Simulation summary

When a single nitrogen atom substituted into the copper lattice 3.7 Å beneath the (110) face (N relaxes off the site) is calculated with BEEF-vdW on rescaled rev-vdW-DF2 geometries (remark: the same calculation in rev-vdW-DF2 missed its lab check on pure metals), the substitution energy (N taken from gaseous NH3 minus 3/2 H2, Cu returned to solid Cu) is 3.60 eV. We ran DFT (r2SCAN) on Ge-doped polar orthorhombic (Pca2_1) Hf0.5Zr0.5O2 with Ge on 6.25% of the cation sites and uncompensated vacancies on 1.56% of the O sites (stress-free, one quasi-random Hf15Zr15Ge2O63 cell, uniform polarization reversal with the polar and spacer layers swapping roles) (remark: the same calculation in r2SCAN+rVV10 missed its lab check; another path to the same state is lower; real films switch at far lower fields) and found that its intrinsic coercive field from the path's steepest slope (forward) is 11.0 MV/cm and its intrinsic coercive field from the path's steepest slope (backward) is 13.5 MV/cm. When the reaction [C4H9S]* + TiCl4 → Cl* + [C4H9S]TiCl3* at a full inhibitor layer of butanethiol (bound by BuSH → C4H9S* + ½ H2; 5.6 per nm²) on bare TiN(100) slab (1.78 nm² cell, gas at 10 Pa) is calculated with transition-state theory on rev-vdW-DF2//r2SCAN+rVV10 (remark: not checked against measurements; a higher saddle may lie on the way; from a constrained structure, not a true saddle; the reference layer relaxed to a lower form; the top may be a constrained point on the way into the layer; with estimated vibrations), the log10 of the rate constant of the reaction from the adsorbed state in s⁻¹ (250 °C) is -16.7. We ran PBEsol on r2SCAN geometries on the CTB on (111) in germanium in Fd-3m, #227 (with 10×10²⁰ free holes per cm³) (remark: not checked against measurements) and found that its fault energy is 29.9 mJ/m².